Simulation summary

SiH on CsCl-type RuSi(110) with mixed Ru/Si termination (0.97 nm² of surface per periodic cell) was studied in optB88-vdW//rev-vdW-DF2 (remark: not checked against measurements), where its average formation energy per adsorbate at a coverage of 1.0 nm⁻², relative to gas-phase SiH4 and H2 equals -0.33 eV, its average formation energy per adsorbate at a coverage of 4.1 nm⁻², relative to gas-phase SiH4 and H2 equals -0.51 eV and its average formation energy per adsorbate at a coverage of 8.2 nm⁻², relative to gas-phase SiH4 and H2 equals -0.51 eV. the reaction TiBr4* + AlI3* → AlBrI3* + TiBr3* on Al-terminated Al3Ti(110) was studied in optB88-vdW//rev-vdW-DF2 (remark: this method puts whole depositions too far uphill; the program warned about an electronic state), where its reaction energy for separately adsorbed reactants and products equals 0.96 eV. a rearranged form of amorphous HfO2 with F, after adsorbing 5.0 HF per nm² (1.20 nm² cell) was studied in r2SCAN+rVV10 (remark: a rebuilt layer, which a real surface needn't reach; from a provisional projection; one patch of a glass that a learned potential made), where its mean H-O ICOHP for added H bonded to 1 O equals -9.10 eV and its mean BO(H–O) by ICOBI, added H bonded to 1 O equals 0.73. The band of the symmetric W-O stretch of O bonded to three W (8 modes per cell) on W(110), with half a layer of O in threefold hollows (2×1) (1.1 nm² cell) was studied in rev-vdW-DF2 (remark: not checked against measurements), where its infrared intensity per cell for polarization perpendicular to the surface equals 34 km/mol. Mo on Si's site in diamond cubic Si [Fd-3m] (charge -1, spin 1/2, about D2d symmetry, nucleus: Mo with 4 Si at 2.41 Å, part of the defect and with the most spin) was studied in HSE06 (remark: transition-metal guests' couplings missed their lab check; the orbital term is left out, and may be large), where its isotropic ⁹⁵Mo hyperfine coupling a equals 36.4 MHz and its axial ⁹⁵Mo hyperfine coupling b (A∥ = a + 2b) equals -16.5 MHz. Within RPBE on r2SCAN+rVV10 geometries, one Zr atom on a perfect, vacancy-free 1H-MoS2 ML sheet (freestanding) (remark: the same calculation in r2SCAN+rVV10 missed its lab check) is found to have a ΔE_TS for atom permeation, referenced to the gas-phase atom of 0.38 eV. gaseous TiCpH2⁻ (anion of: (cyclopentadienyl)dihydridotitanium) was studied in ωB97M-V//ωB97X-D3(BJ), where its 2S+1 (ground state) equals 3. Within r2SCAN+rVV10, the reaction HF(g) → F(surface) + 1/2 H2(g) on clean Mo(110) surface after uptake of 21.5 F atoms/nm² (simulation cell with a 0.84 nm² cross-section parallel to the surface) (remark: this method missed its lab check; a rebuilt layer, which a real surface needn't reach) is found to have a mean energy of reaction for building up this coverage from zero of -1.04 eV. The reaction Si-CH3 + HF → Si-F + CH4 of one molecule with one Si-CH3 bond in porous OSG (SiCOH) network of composition Si27C18O45H54 with three Si atoms for every two methyl groups (a single typical 1.84 Å bond between the attacked Si (bound to 3 O, 1 C) and the leaving C (bound to 3 H, 1 Si, angles to the bond 111°, 111°, 111°)) was studied in r2SCAN on r2SCAN+rVV10 geometries (remark: not checked against measurements; the glass is a bond-switching model), where its reactant complex energy with respect to the isolated molecule and the empty glass equals -0.20 eV. Within ωB97M-V//r2SCAN+rVV10, O3 adsorbed on chlorinated rutile TiO2(110), with 2.6 terminal Cl and 2.6 bridging Cl per nm² (coverage 0.87 per nm², intact) (remark: not checked against measurements; depends on the slab's thickness) is found to have an E_ads (negative for stable adsorption) of -0.67 eV. An O atom (bonded to 2 In and 2 Zn; 3.24 Å from the defect) at an O vacancy (charge +2; the missing O was bonded to 2 In and 2 Zn; nearest metals Zn at 2.5 Å, Zn at 2.5 Å, In at 2.5 Å, In at 3.0 Å and Zn at 3.1 Å) in amorphous In-Ga-Zn-O (In:Ga:Zn = 2:1:3) was studied in LAK on r2SCAN geometries (remark: such values missed their lab check; a learned potential made the glass), where its NQCC C_Q for ¹⁷O equals -2.19 MHz. Si(i) in β-Si3N4 (charge +3, Cs symmetry, local vibrational mode: the 2nd highest of 2 found about its light atoms, mostly of atoms other than the defect's Si, in a phonon gap) was studied in PBEsol at r2SCAN's lattice (remark: its lab check passed, but had no case like this; further local modes may be missing; may lie within the host's longitudinal optical band), where its harmonic frequency equals 751 cm-1. Within optB88-vdW//rev-vdW-DF2, bond scission in SiBr2I* yielding SiBr2* + I* on Si-terminated TiSi(210) (axes chosen so that b < c < a) (remark: the same calculation in rev-vdW-DF2 missed its lab check; no saddle, as the path falls straight to the products; the top lies below the separated reactants or products) is found to have a peak energy of the proposed reaction pathway with respect to the adsorbed reactant of -0.08 eV. Within vdW-DF2, TiI4 adsorbate on the clean (0001) surface of cobalt (molecular adsorption, coverage 1.19 nm⁻²) (remark: partly dissociated, with a bond stretched by over 18%) is found to have a shortest bond from adsorbate Ti to surface Co of 2.19 angstrom. Within r2SCAN-D4//ωB97X-D3(BJ), the gas-phase dissociative ionization e⁻ + BI → B⁺ + I + 2 e⁻ (remark: not checked against measurements) is found to have a 0 K thermochemical threshold energy of 12.24 eV. Within transition-state theory on r2SCAN+rVV10, the reaction O-H* + MoOCl4 → O-MoCl4(OH)* on 4H-SiC(0001) surface with one OH group bonded to each topmost Si (surface cell area 0.98 nm², p = 10 Pa) (remark: this method missed its lab check on sticking probabilities; a lower path may exist; an electron probably moves on adsorption; on the hexagonally stacked one of this polytype's two terraces; the product can fall back, so it assumes a further step that takes 1 s; with estimated vibrations) is found to have a log10(r_net / s⁻¹) per site at 150 °C, competing reactions neglected of -22.4, a log10(r_net / s⁻¹) per site at 250 °C, competing reactions neglected of -20.9, a log10(r_net / s⁻¹) per site at 350 °C, competing reactions neglected of -19.9 and a log10(r_net / s⁻¹) per site at 450 °C, competing reactions neglected of -19.2. Within LAK ΔSCF on r2SCAN geometries, a Zn atom (neighbours O at 1.82, 1.84 and 2.23 Å; nearest metal Zn at 3.05 Å; 2.23 Å from the defect) at an O vacancy (charge +2; the missing O was bonded to 1 Ga and 3 Zn; nearest metals Ga at 2.1 Å, Zn at 2.2 Å, Zn at 2.4 Å, Zn at 3.1 Å and Zn at 3.1 Å) in amorphous Ga-Zn-O with Ga:Zn = 1:2 (remark: not checked against measurements; a learned potential made the glass; without the cell's charged background, about 0.2 eV higher per unit of positive charge) is found to have an E_B(Zn 2p) − ⟨E_B(Zn 2p, defect-free film)⟩ of 1.09 eV. Within r2SCAN + SOC, tetragonal Pt3Al [P4/mbm, no. 127] (geometry optimized at the r²SCAN level) is found to have a ρ₀λ product along a (constant mean free path approximation) of 14.3 ×10⁻¹⁶ Ω m², a c-axis ρ₀λ figure of merit in the constant-mean-free-path approximation of 21.4 ×10⁻¹⁶ Ω m² and a resistivity scaling figure of merit ρλ (constant-λ approximation, from orientation-averaged σ) of 16.1 ×10⁻¹⁶ Ω m². Within DD-r2SCAN, Mo(i) in GaN (spin-polarized, total moment 2 μB at charge state +4 and 3 μB at charge state +3, not the lowest-energy structure but a metastable one at charge state +4) is found to have a charge-state transition level (4+/3+) referenced to the VBM of 0.48 eV and a charge-state transition level (4+/3+) under the CBM of 3.21 eV. An O atom (bonded to 1 In and 2 Ga; to 2 In and 2 Ga without the defect; 3.28 Å from the defect) at interstitial H (charge -1; as a hydroxyl; nearest metals Zn at 2.4 Å, Ga at 2.4 Å, Ga at 2.5 Å, In at 2.7 Å and Zn at 2.7 Å) in amorphous InGaZnO4 cooled from the melt at 270 K/ps was studied in HSE06 on r2SCAN geometries (remark: such values missed their lab check; a learned potential made the glass; the structure isn't a minimum in HSE06; it may ionize in a larger cell; metals trap two of the electrons, and in HSE06 such forms are almost never as stable as charge +1), where its NQCC C_Q for ¹⁷O equals 3.62 MHz. Within RPBE-D3//r2SCAN+rVV10, NF3 on the bare Y2O3(111) surface, bixbyite structure (coverage 0.52 per nm², reacted: split into NOF (with O from the surface, on Y) and 2 × F (on Y), 2 F-N bonds opened) (remark: not checked against measurements; other products may be lower) is found to have an energy change on reactive adsorption of the gas-phase molecule (negative if exothermic) of -6.01 eV. the dipolar dissociation (DD) channel e⁻ + NiF(OH) → [OH]⁻ + [NiF]⁺ + e⁻ (gas phase) was studied in ωB97M-V//ωB97X-D3(BJ) (remark: not checked against measurements), where its 0 K thermochemical threshold energy equals 11.56 eV. Within PBEsol ΔSCF on r2SCAN+rVV10 geometries, a surface O atom (bonded to H, and to C of the adsorbate; accepting an H bond from O, donating an H bond to O; 1.2 Å above the adsorbate-free surface's top heavy atom) beside reacted MeCHO (turned into C2H5O2 (with OH from the slab, on Si)) on α-cristobalite SiO2(101) surface with 4.9 single silanol groups per nm² (surface coverage 0.61 nm⁻²) (remark: its lab check passed, but had no case like this; other products may be lower) is found to have an O 1s binding energy (referenced to the vacuum level of the adsorbate-free surface, calibrated to one measured line) of 538.57 eV and a ΔE_B(O 1s) relative to the substrate line of 0.62 eV. Within r²SCAN, the rock-salt phase of AlN containing 2.08 at.% Mg (cation basis) and 2.08 at.% O (anion basis) (fully relaxed, single Al47MgN47O SQS) (remark: the same calculation in r2SCAN+rVV10 missed its lab check) is found to have an energy above the wurtzite phase of 330.0 meV per formula unit. An O atom (of a hydroxyl; neighbours Ga at 1.86 Å (which has 4 O), In at 2.09 Å (6 O); H at 1.034 Å; 1.03 Å from the defect) at interstitial H (charge +1; as a hydroxyl; nearest metals Ga at 2.5 Å, Ga at 2.5 Å, In at 2.6 Å, Ga at 2.7 Å and In at 3.1 Å) in amorphous In-Ga-Zn-O (In:Ga:Zn = 2:2:1) was studied in LAK on r2SCAN geometries (remark: such values missed their lab check; a learned potential made the glass), where its NQCC C_Q for ¹⁷O equals 5.59 MHz and its η_Q equals 0.33. A Co atom (bonded to 7 C, and to 2 Al of the surface) of intact adsorbed CoCp(CO)2 on bare RuAl(110) (coverage 1.00 per nm²) was studied in RPBE ΔSCF on r2SCAN+rVV10 geometries (remark: its lab check passed, but had no case like this; its calibration, in a metal, may not carry over; less sure for a transition metal in a compound), where its Co 2p3/2 core-level binding energy relative to E_F (calibrated against one experimental peak) equals 779.04 eV. Within PBEsol, a single Cu adatom on bare C54-TiSi2(001) (surface reaction allowed) (remark: the same calculation in r2SCAN+rVV10 missed its lab check; may include a change of the surface itself; it reacts with the surface, and a lower structure may well be missing; the thin slab distorts; the surface is metastable, as it has a lower form) is found to have an energy required to remove the adatom from the surface to vacuum as a free atom of 4.06 eV. Within r2SCAN+rVV10, the removal of one surface atom as IrF(g) on clean Ir(111) surface after uptake of 11.8 F atoms/nm² (simulation cell with a 0.76 nm² cross-section parallel to the surface) (remark: not checked against measurements; an upper bound) is found to have an energy of removal at the most favourable site found, using surface ligands where any are needed of 7.64 eV. Within detailed balance with unit sticking on r2SCAN+rVV10//rev-vdW-DF2, SiH2F2 adsorbed on δ-Ni2Si(100) (b < a < c setting) with Ni termination (remark: the same calculation in rev-vdW-DF2 missed its lab check on binding energies) is found to have a log10 k_des (s⁻¹) at 200 °C of -5.7, a log10 k_des (s⁻¹) at 300 °C of -1.8 and a log10 k_des (s⁻¹) at 400 °C of 0.9. Within r²SCAN, manganese replacing copper at the intrinsic stacking fault on the (111) plane in Cu [Fm-3m, no. 225] is found to have a local magnetic moment on Mn in the site adjacent to the fault plane of 3.88 μB and a m_Mn away from the fault (bulk-like site) of 3.86 μB. Within LAK, NaCl-type SnP (geometry optimized at the r²SCAN level) is found to have a ρ₀λ product (constant mean free path approximation) of 9.38 ×10⁻¹⁶ Ω m². the gas-phase dissociative ionization e⁻ + SbH2(iPr) → SbH2⁺ + iPr + 2 e⁻ was studied in PBE0-D3(BJ)//ωB97X-D3(BJ) (remark: not checked against measurements), where its 0 K thermochemical threshold energy equals 10.77 eV.